rVV10 predicts that Ge3N4 (I-43d) has a calculated lowest direct band-gap energy E_dir of 1.883 eV. PBEsol0 gives orthorhombic In3Ga3PAs5 (Pmm2) (uniaxial strain ∥ [001]: +1.5%) a calculated lowest direct band-gap energy E_dir of 1.446 eV.